Calculated properties

Compound & System & Method & Remark & Result \\
\hline
reaction Al(iPr-amd)I* → Al(iPr-amd)* + I* on Al/Ni-terminated NiAl(110) & iPr-amd: N,N'-diisopropylacetamidinate & harmonic transition-state theory on r2SCAN+rVV10//rev-vdW-DF2 & the same calculation in rev-vdW-DF2 missed its lab check on barriers; a bond is so stretched that an adsorbate may be little more than its pieces & log10 of the forward rate constant in s⁻¹ at 200 °C 9.9; log10 of the forward rate constant in s⁻¹ at 300 °C 10.3; log10 of the forward rate constant in s⁻¹ at 400 °C 10.6 \\
formation of SiClF* and an adsorbed chlorine atom from SiCl2F* on silicon-terminated C49-type TiSi2(021) (Miller indices for a < c < b) & - & harmonic transition-state theory on optB88-vdW//rev-vdW-DF2 & the same calculation in rev-vdW-DF2 missed its lab check on barriers; the barrier may be too low, as DFT didn't follow the whole path & log10 of the forward rate constant in s⁻¹ at 200 °C 7.4; log10 of the forward rate constant in s⁻¹ at 300 °C 8.3; log10 of the forward rate constant in s⁻¹ at 400 °C 9.0; 300 °C reverse rate constant per site at unit coverages, log10(k/s⁻¹) 4.5 \\
the reaction CNH* → NH* + C* on Mo(111) & - & harmonic transition-state theory on rev-vdW-DF2 & this method missed its lab check on barriers & log10 of the forward rate constant in s⁻¹ at 200 °C 7.3; log10 of the forward rate constant in s⁻¹ at 300 °C 8.3; log10 of the forward rate constant in s⁻¹ at 400 °C 9.0; 300 °C reverse rate constant per site at unit coverages, log10(k/s⁻¹) 4.1 \\
fragmentation of surface-bound Mo(HCl)(NH)Cl into surface-bound Mo(NH)Cl and HCl on the (001) face of beta-Mo2N terminated by molybdenum and nitrogen & - & harmonic transition-state theory on r2SCAN+rVV10//rev-vdW-DF2 & the same calculation in rev-vdW-DF2 missed its lab check on barriers; only an estimate, as no saddle converged & log10 of the forward rate constant in s⁻¹ at 200 °C 12.6; log10 of the forward rate constant in s⁻¹ at 300 °C 12.6; log10 of the forward rate constant in s⁻¹ at 400 °C 12.6; 300 °C reverse rate constant per site at unit coverages, log10(k/s⁻¹) 11.4 \\